W3ZrS7Te (space group P3m1), at 4 GPa by r2SCAN+D3(BJ) (remark: doubtful: the average over energy may be far from the value at the Fermi level itself, and can even change the other way) → density of states within about 0.4 eV of the Fermi energy 0.150 states/eV per atom